Calculated properties

r2SCAN-D4/SMD//B3LYP-D4 predicts that the aqueous cleavage of the Si-H bond of SiHF2-H by F⁻ (3 further explicit waters, etchant at 1 mol/L, associative path) (remark: this method missed its lab check; no saddle was found, so a constrained structure stands in for it) has a Gibbs energy of the first transition state relative to the separated reactants (Si-F forms, 25 °C) of 27.8 kJ/mol.

transition-state theory on rev-vdW-DF2//r2SCAN+rVV10 gives the reaction Mo(C6H6)2 → Mo(C6H6)* + C6H6 on a-Si3N4 slab terminated by NH2 (4.3 nm⁻²) and NH (4.3 nm⁻²) (1.16 nm² periodic slab, gas held at 10 Pa) (remark: this method missed its lab check on sticking probabilities; a lower path may exist; a structure isn't fully relaxed; its edge-sharing tetrahedra may be unusually reactive; one patch of a glass that a learned potential made; the saddle may be that of another motion; the slab has a lower form) a log10 of the reaction probability per collision (250 °C) of -18.3.

rev-vdW-DF2//r2SCAN+rVV10 gives the reaction Ni* + PEt3(g) → Ni(PEt3)* at a top Ni atom (originally bonded to 5 Cl) on NiCl2(10-14) (1.44 nm² cell) (remark: not checked against measurements; its electronic state is in doubt) a reaction energy of the ligand's uptake of -1.78 eV.

HSE06 on r2SCAN geometries gives a Ga atom (bonded to 4 O; to 5 O without the defect; 2.55 Å from the defect) at interstitial H (charge -1; as H on metal; nearest metals Ga at 1.6 Å, Ga at 2.5 Å, Ga at 2.8 Å, Ga at 3.0 Å and Ga at 3.3 Å) in amorphous Ga-Zn mixed oxide with a molar Ga-to-Zn ratio of 5:1 (remark: such values missed their lab check; a learned potential made the glass; usually not the lowest form at this charge) a quadrupole coupling C_Q of ⁷¹Ga of -28.8 MHz.

rev-vdW-DF2//r2SCAN+rVV10 gives the etch step (*Si)3SiH + F(g) → (*Si)3Si• + HF(g) (F• taking H) on Si(111):H (1 H per top Si) (simulation box with 1.15 nm² in-plane area) (remark: not checked against measurements) a reaction energy (from the separated reactants to the separated products) of -2.73 eV, a reaction energy (from the separated reactants to the adsorbed products, before desorption) of -2.91 eV and a desorption energy of the gaseous product of 0.18 eV.

r2SCAN+rVV10 gives the reaction C3H7Si* → C3H7* + Si* at a full inhibitor layer of trichloro(propyl)silane (bound by Si(nPr)Cl3 → SiC3H7* + 3 Cl*; 2.0 per nm²) on bare Mo(110) slab (1.54 nm² of surface per supercell) (remark: this method missed its lab check on layers' densities and losses; other bonds change too; the products may lie far above their lowest places) a reaction energy (to the adsorbed products) of 1.54 eV.

ωB97M-V/SMD//B3LYP-D4 predicts that the second intermediate in the aqueous cleavage of the Si-N bond of Si(NH2)3-N(CH3)SiH3 (a cluster model of SiCN) by water (3 further explicit waters, in pure water, associative path; at this point: adduct) has a Si-N Wiberg bond order (bond to the leaving group) of 0.40, an intrinsic atomic orbital charge on the central Si of 1.72 e, an intrinsic atomic orbital charge on the leaving N of -0.79 e and a Si-O Wiberg bond order (new bond) of 0.69.

transition-state theory on r2SCAN+rVV10 (no better than guessing on published processes) predicts that the initial uptake of dicarbonyl(methylcyclopentadienyl)(nitrosyl)molybdenum after the inhibitor acetylacetone (enol) (100 Pa; a layer with a one-molecule gap in each cell wherever it stays) on clean W(110) vs. a-Si3N4 bearing 4.3 NH2/nm² and 4.3 NH/nm² (gas-phase precursor at a pressure of 10 Pa) (remark: this method missed its lab check on sticking probabilities; first steps on ideal surfaces, not a film's selectivity; one patch of a glass that a learned potential made; the slab has a lower form; this approach missed its lab check on selectivity; uptake on W(110) may be too high) has a log10 of the uptake rate on W(110) over that on Si3N4 (150 °C) of 11.4, a log10 of the uptake rate on W(110) over that on Si3N4 (250 °C) of 10.3 and a log10 of the uptake rate on W(110) over that on Si3N4 (350 °C) of 9.5.

a collision-limit estimate on ωB97M(2)//PBE0-D3(BJ) predicts that the gas-phase reaction ZnMe → Zn + Me (remark: not checked against measurements) has a log10 of an upper bound on the high-pressure rate constant in s⁻¹ (200 °C) of 7.4, a log10 of an upper bound on the high-pressure rate constant in s⁻¹ (300 °C) of 8.8 and a log10 of an upper bound on the high-pressure rate constant in s⁻¹ (400 °C) of 9.7.

optB88-vdW//rev-vdW-DF2 predicts that the decomposition of surface-bound N(CH3)3 to surface-bound CH3N(CH2)CH3 and hydrogen adatom on Ir(111) (remark: the same calculation in rev-vdW-DF2 missed its lab check) has an activation barrier from the adsorbed reactant of 0.88 eV and an energy of the transition state relative to the gas-phase reactant of -0.59 eV.

RPBE on r2SCAN+rVV10 geometries predicts that single V atom on freestanding pristine monolayer 1T-SnS2 (remark: the same calculation in r2SCAN+rVV10 missed its lab check) has a binding energy (at its deepest site, against the free atom, positive if bound) of 6.23 eV and an energy relative to the free atom (at the transition state for passing through) of -2.27 eV.

LAK on r2SCAN geometries predicts that a Ga atom (bonded to 4 O; 3.64 Å from the defect) at an O vacancy holding one H (charge -1; as H on metal; the missing O was bonded to 1 Ga and 3 Zn; nearest metals Ga at 1.7 Å, Zn at 2.0 Å, Zn at 2.7 Å, Zn at 3.1 Å and Zn at 3.2 Å) in non-crystalline In–Ga–Zn oxide with [In]:[Ga]:[Zn] = 1:3:6 (remark: such values missed their lab check; a learned potential made the glass; it may ionize in a larger cell; metals trap two of the electrons, and in HSE06 such forms are almost never as stable as charge +1) has a quadrupole coupling C_Q of ⁷¹Ga of -13.4 MHz.